{"compound": "SnGaPd", "space_group": "F-43m", "method": "r²SCAN", "bulk modulus [GPa]": 96}
{"compound": "C4H4Mn3O10P2", "space_group": "P-1", "method": "r²SCAN+U+rVV10 shifted to the HSE06 gap", "refractive index at 589 nm (at 27° from b)": 1.67, "refractive index at 589 nm (at 22° from a)": 1.74, "refractive index at 589 nm (at 24° from c)": 1.75}
{"compound": "RuMnHf2", "space_group": "P4/mmm", "method": "r²SCAN", "log moment slope with log volume": 2.26, "hydrostatic bulk modulus [GPa]": 119}
{"compound": "BiIn3Pd4Ba2", "space_group": "P-4m2", "method": "r²SCAN", "electrons per atom (filled shells, Ba 5p)": 6.0, "band centre from the Fermi level (filled shells, Ba 5p) [eV]": -13.66, "electrons per atom (filled shells, Pd 4d)": 9.4, "band centre from the Fermi level (filled shells, Pd 4d) [eV]": -2.87, "electrons per atom (filled shells, In 5s)": 1.4, "band centre from the Fermi level (filled shells, In 5s) [eV]": -5.46}